Simulation summary

Cu3Pd [P63/mmc, hexagonal] by DFT (PBEsol) → calculated band gap Eg 0.00 eV; vs lab value: Cu3Pd (Fm-3m): band gap = 0 eV (a metal, no gap)
Pb4S2SeSn2Te3 [Cm, monoclinic] by HSE03 → calculated band gap Eg 0.40 eV
MgRbSb [P4/nmm, tetragonal], (100)-oriented surface, 21.8 Å film by hybrid DFT (HSE06) → calculated band gap Eg 1.50 eV
NiAg2Cu4 [I4mm], (100) surface, 5.5 Å film by hybrid DFT (HSE06) → calculated band gap Eg 0.00 eV
AuPdSbSn, thin film exposing the (11-20) face, about 8 Å thick by DFT (PBEsol) → calculated band gap Eg 0.00 eV
Fe2PtTa [I-4m2, tetragonal] by TASK → calculated band gap Eg 0.00 eV
Ru6TaTi5 [Immm, orthorhombic], (001)-oriented surface, 19.5 Å film by hybrid DFT (HSE06) → calculated band gap Eg 0.00 eV
CrN3TiZr [I4mm, tetragonal] by hybrid DFT (HSE06) → calculated band gap Eg 0.00 eV
CIrV2 [R3m, rhombohedral] by HSEsol → calculated band gap Eg 0.00 eV
MgPb3S4 [R-3m, rhombohedral], (11-20)-oriented surface, 6.1 Å film by hybrid DFT (HSE06) → calculated band gap Eg 0.89 eV
AuPdTi4V2 [Pm, monoclinic] by N12 → calculated band gap Eg 0.00 eV
BrHIY [P63mc, hexagonal] by DFT-LDA → calculated band gap Eg 2.96 eV
AgGaTe3Zn [Cm, monoclinic], (010)-oriented surface, 6.5 Å film by HSE12 → calculated band gap Eg 2.06 eV
K2MgS4Zr [P2/m, monoclinic] by hybrid DFT (HSE06) → calculated band gap Eg 2.14 eV
Bi2F8Fe [C2/m, monoclinic], (010)-oriented surface, 3.7 Å film by hybrid DFT (HSE06) → calculated band gap Eg 3.09 eV
BaCs2I4 [C2/m, monoclinic] by LAK → calculated band gap Eg 3.78 eV
Se8TaZr3 [R-3m, rhombohedral] by r2SCAN+rVV10 → calculated band gap Eg 0.00 eV
BaMgAu2Zn2 [P-3m1], (10-10) surface, 7.8 Å film by hybrid DFT (HSE06) → calculated band gap Eg 0.00 eV
LuIrSn [P-62m], (10-10) surface, 19.3 Å film by hybrid DFT (HSE06) → calculated band gap Eg 0.00 eV
Au2PdZn3Zr3 [P-62m, hexagonal], (10-10)-oriented surface, 6.4 Å film by HISS → calculated band gap Eg 0.00 eV
Cu2SiTe3 [Cc, monoclinic], (010)-oriented surface, 12.5 Å film by HISS → calculated band gap Eg 0.59 eV
MoNi2 [P6/mmm], (11-20) surface, 10.1 Å film by hybrid DFT (HSE06) → calculated band gap Eg 0.00 eV
S2SnSr [P21/m, monoclinic] by DFT (PBEsol) → calculated band gap Eg 0.56 eV
SrZnSn2 [P21/m], (010) surface, 13.5 Å film by DFT (PBEsol) → calculated band gap Eg 0.00 eV
Pt2RhRu5 [P3m1, trigonal] by hybrid DFT (HSE06) → calculated band gap Eg 0.00 eV
wurtzite CdSe by vdW-DF2 → calculated band gap Eg 0.58 eV; vs lab value: band gap = 1.74 eV (hexagonal)
Cu2Li14O9 [P-3, trigonal] by DFT (PBEsol) → calculated band gap Eg 0.00 eV
SeSn [I4/m, tetragonal] by DFT-LDA → calculated band gap Eg 1.05 eV; vs lab value: SeSn (Pnma): band gap = 0.9 eV (approximate)
MgZn3S2TeSe [Pm] by evGW0@r2SCAN → calculated band gap Eg 2.71 eV
Pb2S2SeSn [P-3m1, trigonal] by BEEF-vdW → calculated band gap Eg 0.20 eV
baddeleyite O2Ti, (010)-oriented surface, 4.9 Å film by hybrid DFT (HSE06) → calculated band gap Eg 4.43 eV; vs lab value: bulk O2Ti (phase not stated): band gap = 3.2 eV (bulk)
In3Al2As4Sb [Imm2], (010) surface, 8.5 Å film by HISS → calculated band gap Eg 1.46 eV